## monoclinic-phase HfO2(010) between two Mo(110) electrodes, H on O's site (1.8 Å into the monoclinic HfO2(010) from the electrode's outer plane; nearest its centre are H at 0.0 Å, Mo at 1.8 Å and Hf at 2.0 Å) in a stack
PBEsol on r2SCAN geometries results
remark: atoms' shifts narrowly missed their lab check; one small model of the interface; atoms move off their sites
initial-state Mo 3d binding energy shift due to the defect, for a single atom 3.5 Å from the defect centre: -0.05 eV
initial-state Hf 4f binding energy shift due to the defect, for a single atom 3.5 Å from the defect centre: -0.07 eV
initial-state O 1s binding energy shift due to the defect, for a single atom 3.5 Å from the defect centre: 0.00 eV
initial-state Hf 4f binding energy shift due to the defect, for a single atom 3.6 Å from the defect centre: 0.04 eV